{"compound": "rhombohedral NaNCO (11-20)", "space_group": "R3m", "system": "8.6 Å film", "method": "SevenNet-0 (machine-learned potential)", "E_surf [J/m²]": 0.2}
{"compound": "Sc2AlN3", "space_group": "Immm", "system": "(001) surface, 13.9 Å film", "method": "PET-OMat-S (machine-learned potential)", "E_surf [J/m²]": 2.5}
{"compound": "tetragonal lanthanum niobate (001)", "space_group": "I41/a", "system": "11.5 Å film", "method": "PET-OMAD-S (machine-learned potential)", "E_surf [J/m²]": 0.4}
{"compound": "tetragonal LuYN2 (110)", "space_group": "P4/mmm", "system": "4.7 Å film", "method": "PET-OMat-S (machine-learned potential)", "E_surf [J/m²]": 1.0}
{"compound": "marcasite-type nickel diarsenide (100)", "system": "9.3 Å film", "method": "MACE-MPA-0 (machine-learned potential)", "E_surf [J/m²]": 1.2}
{"compound": "corundum-type In2O3", "space_group": "R-3c", "system": "(0001) surface, 9.8 Å film", "method": "PBE+D3", "remark": "doubtful: it includes the strain energy of another functional's geometry", "E_surf [J/m²]": 1.2}
{"compound": "monoclinic ordered Ga0.25Al0.75 (100)", "space_group": "P21/m", "system": "19.9 Å film", "method": "PBEsol", "remark": "doubtful: it includes the strain energy of another functional's geometry", "E_surf [J/m²]": 0.9}
{"compound": "orthorhombic TaTiN (100)", "space_group": "Cmmm", "system": "3.5 Å film", "method": "PBE", "E_surf [J/m²]": 2.2}
{"compound": "MgSiO3", "space_group": "C2/m", "system": "(100) surface, 20.7 Å film", "method": "PBEsol", "E_surf [J/m²]": 1.1}
{"compound": "hexagonal WTaN2 (11-20)", "space_group": "P-6m2", "system": "8.7 Å film", "method": "PBE", "E_surf [J/m²]": 2.0}
{"compound": "InGa3As4", "space_group": "Cm", "system": "(010) surface, 6.2 Å film", "method": "revTPSS", "remark": "doubtful: it includes the strain energy of another functional's geometry", "E_surf [J/m²]": 0.5}
{"compound": "MgO", "space_group": "Fm-3m", "system": "(110) surface, 10.5 Å film", "method": "r2SCAN", "remark": "doubtful: it includes the strain energy of another functional's geometry", "E_surf [J/m²]": 2.5, "expt.": "MgO (Fm-3m): mean surface energy 1 J/m² (298 K, in vacuum)"}
{"compound": "trigonal ordered Sc0.5Al0.5N (11-20)", "space_group": "P3m1", "system": "10.0 Å film", "method": "PET-OMAD-S (machine-learned potential)", "E_surf [J/m²]": 1.5}
{"compound": "trigonal Ge6SiC (11-20)", "space_group": "P3m1", "system": "9.5 Å film", "method": "r2SCAN", "remark": "doubtful: it includes the strain energy of another functional's geometry", "E_surf [J/m²]": 0.8}
{"compound": "B2 CuSc (110)", "space_group": "Pm-3m", "system": "9.2 Å film", "method": "optB86b-vdW", "remark": "doubtful: it includes the strain energy of another functional's geometry", "E_surf [J/m²]": 1.5}
{"compound": "B2 LiMg (110)", "system": "9.7 Å film", "method": "MEAM (force field)", "E_surf [J/m²]": 0.6}
{"compound": "tetragonal NbWSi4 (001)", "space_group": "I41/amd", "system": "4.0 Å film", "method": "r2SCAN", "remark": "doubtful: it includes the strain energy of another functional's geometry", "E_surf [J/m²]": 2.3}
{"compound": "zinc-blende FeN", "space_group": "F-43m", "system": "(110) surface, 6.0 Å film", "method": "r2SCAN", "remark": "doubtful: it includes the strain energy of another functional's geometry", "E_surf [J/m²]": 1.7}
{"compound": "tetragonal silicon diselenide (110)", "space_group": "I-42d", "system": "10.0 Å film", "method": "AM05", "remark": "doubtful: it includes the strain energy of another functional's geometry", "E_surf [J/m²]": 0.5}
{"compound": "orthorhombic ZnGeN2", "space_group": "Pna21", "system": "(100) surface, 5.4 Å film", "method": "PET-OMAD-S (machine-learned potential)", "E_surf [J/m²]": 1.5}
{"compound": "ε-InAu3 (100)", "system": "9.4 Å film", "method": "LDA", "remark": "doubtful: it includes the strain energy of another functional's geometry", "E_surf [J/m²]": 1.1}
{"compound": "delafossite AlAuO2 (11-20)", "space_group": "R-3m", "system": "8.7 Å film", "method": "PBE", "remark": "doubtful: it includes the strain energy of another functional's geometry", "E_surf [J/m²]": 1.4}
{"compound": "MoNi", "space_group": "P4/nmm", "system": "(110) surface, 11.1 Å film", "method": "EAM (force field)", "E_surf [J/m²]": 1.9}
{"compound": "MnP-type NiSi", "space_group": "Pnma", "system": "(001) surface, 11.3 Å film", "method": "LDA", "E_surf [J/m²]": 2.4}
{"compound": "B2 TiCo (110)", "space_group": "Pm-3m", "system": "8.4 Å film", "method": "EAM (force field)", "E_surf [J/m²]": 1.7}
{"compound": "orthorhombic ordered PtGe0.5Si0.5 (100)", "space_group": "Pmn21", "system": "3.6 Å film", "method": "RPBE", "remark": "doubtful: it includes the strain energy of another functional's geometry", "E_surf [J/m²]": 0.6}
{"compound": "rutile SnO2", "space_group": "P42/mnm", "system": "(100) surface, 9.5 Å film", "method": "LDA", "remark": "doubtful: it includes the strain energy of another functional's geometry", "E_surf [J/m²]": 1.6}
{"compound": "rhombohedral Bi8PdPt3 (0001)", "space_group": "R-3", "system": "3.9 Å film", "method": "PBE", "E_surf [J/m²]": 0.3}
{"compound": "monoclinic AlBN2 (010)", "space_group": "Cm", "system": "5.3 Å film", "method": "optB88-vdW", "remark": "doubtful: it includes the strain energy of another functional's geometry", "E_surf [J/m²]": 2.2}
{"compound": "wurtzite GaP", "space_group": "P63mc", "system": "(10-10) surface, 16.8 Å film", "method": "PET-OMat-S (machine-learned potential)", "E_surf [J/m²]": 0.6, "expt.": "GaP (zinc-blende, F-43m): surface energy 1.9 J/m² ((110) face)"}
{"compound": "orthorhombic Cd3SSe2 (100)", "space_group": "Imm2", "system": "8.6 Å film", "method": "MACE-MPA-0 (machine-learned potential)", "E_surf [J/m²]": 0.3}
{"compound": "FePtNi", "space_group": "P3m1", "system": "(11-20) surface, 5.3 Å film", "method": "PBE", "E_surf [J/m²]": 1.9}